According to RPBE on rescaled r2SCAN geometries, an excess carbon atom in a-Ti42Si8N50 (mean over cells, without zero-point energy) (remark: not checked against measurements; the glass itself settled at a saddle, which makes this unsure; a site's energy may be too low, if the glass itself settled; for H in metallic glasses such barriers are mostly above the measured ones; a learned potential made the glass) has a diffusion activation energy ED of 3.25 eV.

According to r2SCAN+rVV10, the reaction O-H* + Mo(cht)(CO)3 → O-Mo(CO)3(cht·H)* (Mo(cht)(CO)3 = tricarbonyl(cycloheptatriene)molybdenum) on amorphous Al2O3 with 7.2 OH/nm² (1.11 nm² cell) (remark: not checked against measurements; includes a surface proton's move; one patch of a glass that a learned potential made; the slab has a lower form) has an energy change from isolated reactants to adsorbed products, surface annealed of -0.49 eV.